formula	symmetry	method	result
Rb2AgF	R-3m	DFT (r2SCAN)	net magnetization 0.00 Bohr magnetons per atom
MnV6O7	R-3	r²SCAN+U	ρ 5.52 g/cc; E_hull (compound itself excluded from the hull) 25 meV/atom
CsBaCrF6	P63mc	r²SCAN+U	calculated electronic band gap 4.32 eV
CaRu2 intermetallic	P6_3/mmc	DFT (PBEsol)	net magnetization 0.00 Bohr magnetons per atom
CoGeHgS4	I-42m	DFT (r2SCAN)	site magnetic moment (max.) 2.27 μB; magnetic polarization J 0.00 T; energy by which FM order is favored over the best competing order -108.6 meV per magnetic atom
Cs2CuBeF6 (cesium copper beryllium fluoride)	P2_1/m	DFT (r2SCAN)	net magnetization 0.00 Bohr magnetons per atom
Li3Si (lithium silicide)	P2/m	DFT (PBE)	formation energy per atom -0.26 eV/atom
LiScS2 (lithium scandium sulfide)	Pmmn	r²SCANh	net magnetization 0.00 Bohr magnetons per atom